Computed values

formula; symmetry; system; theory; remark; result
cubic VKH3; Pm-3m; -; RPBE; -; total magnetic moment per atom 0.00 μB/atom
rhombohedral AgSbTi2O6; R3; -; PBE; -; average electron effective mass 1.31 mₑ
hexagonal Ir3CrB4; P6_3/m; -; PBE; -; largest atomic spin magnetic moment 2.860 μB
rhombohedral Ta2CuInO6; R32; keeping the LiCuTa2O6 lattice; PBE; -; N(E_F) 0.048 states/eV per atom
orthorhombic ZnMgSiO4; I2_12_12_1; shear strain of +4.5% between the [010] and [100] directions; HSE06@PBE; -; calculated bandgap energy 5.27 eV
GeBiSbTe4; -; two-dimensional (2D) nanosheet, under an in-plane biaxial strain of +1.2%; LDA; doubtful; ionization potential (IP) 5.52 eV
cubic rubidium lead bromide; -; pressure: 2 GPa; PBE; -; orientationally averaged effective hole mass (harmonic average) 0.128 mₑ
orthorhombic Ti2W2Si3Ge; Pmm2; -1% (010) biaxial strain; revPBE; -; cell volume per atom 15.1 Å³ per atom
monoclinic Ta2ScAlO8; P2; pressure: 4 GPa; LDA; -; calculated smallest direct gap 3.878 eV
trigonal AlWN2; P3m1; -; MACE-MPA-0 (machine-learned potential); -; wavenumber of the lowest-lying optical phonon at the Brillouin zone centre (negative if imaginary) 147.0 cm^-1
SnSe2; Pa-3; -; r2SCAN+rVV10; -; energy relative to the 1T phase 239.8 meV per atom
Ga5PAs2Sb2; R3m; -; PBE; without LO-TO splitting; top zone-centre optical mode 341 cm^-1